a 5-atom Ni cluster on monolayer MoS2, unreacted with the surface
functional: GGA-PBEsol
remark: the same calculation in r2SCAN+rVV10 missed its lab check
energy of the heaped or upright form less the flat-lying form: 0.84 eV